- monoclinic Hf0.75Zr0.25O2, space group P21/c, doped with calcium (3.12% of cation sites) and containing 1.56% compensating oxygen vacancies, relaxed lattice parameters and positions (zero stress), one Hf23Zr8CaO63 SQS, no configurational averaging: PBEsol (remark: not checked against measurements) average high-frequency dielectric constant ε∞ 4.97
- Pca2₁ HfO2 with 6.25% Ho on cation sites, compensated by vacancies on 1.56% of O sites, relaxed lattice parameters and positions (zero stress), one Hf30Ho2O63 SQS, no configurational averaging: r²SCAN+rVV10 (remark: not checked against measurements) average high-frequency dielectric constant ε∞ 4.68